First-principles data

1. Al(CH3CH(CH2)CH3)2/Al3Ta(110) (Al-terminated): rev-vdW-DF2 (remark: some starts fell apart, so it may be short-lived) net QTAIM charge on the adsorbate -0.13 e, work-function difference between the surface with and without the adsorbate, one adsorbate per 1.4 nm² -0.15 eV, highest adsorbate normal-mode frequency (harmonic approximation) 2993 cm^-1
2. InGaZnO4 in a low-density amorphous state at 5.24 g/cm³, Zn atom (bonded to 4 O; 3.52 Å from the defect) at interstitial H (charge -1; as H on metal; nearest metals In at 1.9 Å, In at 2.1 Å, Ga at 3.1 Å, Ga at 3.1 Å and Zn at 3.4 Å): DFT-r2SCAN (remark: such values missed their lab check; a learned potential made the glass; usually not the lowest form at this charge) ⁶⁷Zn quadrupolar coupling constant C_Q 21.0 MHz, ηQ 0.42